Simulation summary

| Crystal | Space group | System | Theory | Remark | Result |
|---|---|---|---|---|---|
| B2 TiRu | - | uniaxially strained by +2.4% along [110], zero transverse strain | PW91 | - | wavenumber of the lowest-lying optical phonon at the Brillouin zone centre (negative if imaginary) 193.1 cm^-1 |
| ordered CsPbBr$_{1.5}$I$_{1.5}$ | Pmm2 | - | PET-MAD-S 1.6 (machine-learned potential) | - | wavenumber of the lowest-lying optical phonon at the Brillouin zone centre (negative if imaginary) -26.29 cm^-1 |
| Cd$_3$SeTe$_2$ | P3m1 | -2.4% uniaxial deformation along [0001] | bond-order (force field) | - | wavenumber of the lowest-lying optical phonon at the Brillouin zone centre (negative if imaginary) 36.93 cm^-1 |
| Mg$_4$HfSiO$_8$ | F$\bar{4}$3m | - | DFT (PBEsol) | - | wavenumber of the lowest-lying optical phonon at the Brillouin zone centre (negative if imaginary) 149.2 cm^-1; mean high-frequency relative permittivity 3.342; directionally averaged long-wavelength refractive index 1.828; birefringence Δn (n$_e$ − n$_o$) 0.000 |
| L12 Cu$_3$Ag | Pm$\bar{3}$m | -2% biaxial strain parallel to (001) | DFT (PBEsol) | - | wavenumber of the lowest-lying optical phonon at the Brillouin zone centre (negative if imaginary) 125.3 cm^-1 |
| hexagonal-diamond germanium | - | +2.4% biaxial strain parallel to (0001) | PET-MAD-S 1.6 (machine-learned potential) | - | wavenumber of the lowest-lying optical phonon at the Brillouin zone centre (negative if imaginary) 61.42 cm^-1 |
| PbCaZr$_2$O$_6$ | I$\bar{4}$2m | - | MACE-MPA-0 (machine-learned potential) | - | wavenumber of the lowest-lying optical phonon at the Brillouin zone centre (negative if imaginary) -131.9 cm^-1 |
| ScTaO$_4$ (scandium orthotantalate) | Cmc2$_1$ | - | MACE-MPA-0 (machine-learned potential) | - | wavenumber of the lowest-lying optical phonon at the Brillouin zone centre (negative if imaginary) 61.24 cm^-1 |
| MoSe$_2$ (molybdenum(IV) selenide) | - | 2D sheet, +1% in-plane biaxial strain | LAK | - | wavenumber of the lowest-lying optical phonon at the Brillouin zone centre (negative if imaginary) 161.6 cm^-1 |
| NaInS2 | R-3m | +2% biaxial strain in the (0001) plane | DFT (PBEsol) | - | wavenumber of the lowest-lying optical phonon at the Brillouin zone centre (negative if imaginary) 117.8 cm^-1; mean high-frequency relative permittivity 6.114; directionally averaged long-wavelength refractive index 2.473 |
| D022 titanium trialuminide | I4/mmm | - | DFT (r2SCAN) | - | wavenumber of the lowest-lying optical phonon at the Brillouin zone centre (negative if imaginary) 206.2 cm^-1 |
| ordered MnP$_{0.5}$As$_{0.5}$ | P$\bar{6}$m2 | - | SevenNet-l3i5 (machine-learned potential) | - | wavenumber of the lowest-lying optical phonon at the Brillouin zone centre (negative if imaginary) 125.7 cm^-1 |
| In$_2$AlNAs$_2$ | I$\bar{4}$m2 | - | DFT (PBE) | - | wavenumber of the lowest-lying optical phonon at the Brillouin zone centre (negative if imaginary) 64.92 cm^-1 |
| CdCl2-type cobalt dichloride | - | - | vdW-DF-C09 | - | wavenumber of the lowest-lying optical phonon at the Brillouin zone centre (negative if imaginary) 167.6 cm^-1 |
| ordered Hg$_{0.5}$Zn$_{0.5}$Se$_{0.5}$Te$_{0.5}$ | R3m | -3% biaxial strain parallel to (10$\bar{1}$0) | Stillinger-Weber (force field) | - | wavenumber of the lowest-lying optical phonon at the Brillouin zone centre (negative if imaginary) 56.18 cm^-1 |
| Mg$_2$Pb (dimagnesium plumbide) | Fm$\bar{3}$m | - | DFT (PBEsol) | - | wavenumber of the lowest-lying optical phonon at the Brillouin zone centre (negative if imaginary) 173.1 cm^-1 |
| FeBr$_2$ (iron dibromide) | - | 2D sheet, lattice parameters set to CuBr$_2$ values | PET-OMat-S (machine-learned potential) | - | wavenumber of the lowest-lying optical phonon at the Brillouin zone centre (negative if imaginary) -57.87 cm^-1 |
| Ga2Cu | P4/mmm | - | DFT (r2SCAN) | - | wavenumber of the lowest-lying optical phonon at the Brillouin zone centre (negative if imaginary) 43.35 cm^-1 |
| ScAl$_2$N$_3$ | Immm | - | DFT (PBEsol) | - | wavenumber of the lowest-lying optical phonon at the Brillouin zone centre (negative if imaginary) 237.3 cm^-1; mean high-frequency relative permittivity 7.054; directionally averaged long-wavelength refractive index 2.656 |
| InN (indium mononitride) | - | -3.6% biaxial strain parallel to (11$\bar{2}$0), zero out-of-plane strain | MACE-MPA-0 (machine-learned potential) | - | wavenumber of the lowest-lying optical phonon at the Brillouin zone centre (negative if imaginary) 84.54 cm^-1 |
| Nb$_2$CN | Pmm2 | -1% biaxial strain parallel to (100) | SevenNet-l3i5 (machine-learned potential) | - | wavenumber of the lowest-lying optical phonon at the Brillouin zone centre (negative if imaginary) 147.2 cm^-1 |
| ScGa$_5$N$_6$ | Cm | - | GFN1-xTB (tight binding) | - | wavenumber of the lowest-lying optical phonon at the Brillouin zone centre (negative if imaginary) 71.45 cm^-1 |
| TiNiZn$_2$ | P4/mmm | - | SevenNet-0 (machine-learned potential) | doubtful: it relaxed to a cell whose proportions differ from the given one's by over 8% | wavenumber of the lowest-lying optical phonon at the Brillouin zone centre (negative if imaginary) 134.1 cm^-1 |
| Hf$_4$Zr$_3$N$_7$ | R$\bar{3}$m | - | PET-OMAD-S (machine-learned potential) | - | wavenumber of the lowest-lying optical phonon at the Brillouin zone centre (negative if imaginary) 67.09 cm^-1 |